1. Ir2Co8Fe (space group #12): r²SCAN plasma energy ħω_p 4.56 eV, √⟨v_F²⟩ 3.48 ×10⁵ m/s, product of electrical resistivity ρ and carrier mean free path λ 9.92 ×10⁻¹⁶ Ω m², ωp,min 4.17 eV, highest plasma frequency ωp in any direction 4.92 eV, ρ0λ along the best axis 7.59 ×10⁻¹⁶ Ω m²
2. Rh3EuGe7 (space group #167): r²SCAN largest spin magnetic moment in an atom-centered sphere 6.68 Bohr magnetons, average spin splitting within 1 eV below the valence band maximum 0.013 eV, average spin splitting in the lowest 1 eV of unoccupied states 0.012 eV, maximum spin polarisation of the current 0.0 %, E(best non-AM order) − E(best AM order) -0.9 meV per magnetic atom
3. InZnRbI4 (space group #11): r2SCAN+rVV10 electric field gradient Vzz at Rb -2.35 ×10²¹ V/m², quadrupole asymmetry parameter for rubidium 0.47, unsigned quadrupole coupling constant (QCC) of Rb 7.60 MHz, highest pure quadrupole resonance frequency of rubidium 3.93 MHz, electric field gradient Vzz at Zn -1.11 ×10²¹ V/m², quadrupole asymmetry parameter for zinc 0.90
4. RhTaS4 (space group #31): HSE06 calculated band-gap energy 1.01 eV
5. Au3BaCsH6 (space group #146): r2SCAN shifted to the HSE06 gap long-wavelength refractive index 2.00, ε_inf 4.00, refractive index at a wavelength of 589 nm 2.12, static electronic birefringence 0.104, refractive-index anisotropy at 589 nm 0.166, Abbe's number 11
6. PuRb2O3 (space group #12): r²SCAN magnetization 0.41 T
7. In7AgLa2 (space group #99): r²SCAN avg. Bader vol. (La) 27.1 Å3, avg. Bader vol. (Ag) 24.4 Å3, avg. Bader vol. (In) 26.9 Å3
8. URb2I5Cl (space group #107): r2SCAN+U minimum U–Cl interatomic distance 2.60 angstrom, minimum U–I interatomic distance 3.02 angstrom, minimum Rb–I interatomic distance 4.12 angstrom
9. RbAcS2O8 (space group #2): r2SCAN shifted to the HSE06 gap refractive index n at 18° from [010] (λ = 589 nm) 1.65, real part of the refractive index at 589 nm with the electric field 15° off the a axis 1.67, refractive index at 589 nm at 28° to the c axis 1.67
10. GaCo2Ca (space group #51): r²SCAN V/N 17.0 Å3/atom
11. FeTi6S2 (space group #189): r²SCAN unscreened free-carrier plasma energy ħω_p 3.01 eV, lowest of the three principal unscreened plasma energies 2.04 eV, lowest-energy plasmon 11.48 eV, plasmonic figure of merit −ε′/ε″ at 633 nm 0.05, solar absorptivity of the opaque material 41 %, luminous transmittance T_lum for a 10 nm thin film 20 %
12. Hf2CoLaN4 (space group #63): r²SCAN ρ × λ (worst axis) 44.7 ×10⁻¹⁶ Ω m², charge-current spin polarization Pj -92 %